DFT results

We ran r²SCAN on a neutral Ni-on-Al antisite defect in AlNi₃Co₃Nb (Amm2, No. 38) (32-atom simulation cell, with respect to the elemental phases) (remark: doubtful: it includes the strain energy of another functional's geometry) and found that its E_f is 1.38 eV. When Ga₂Y₆Se₉S₃ (P1, No. 1) is calculated with MACE-MPA-0 (machine-learned potential), the formation energy from the elements is -1.61 eV/atom.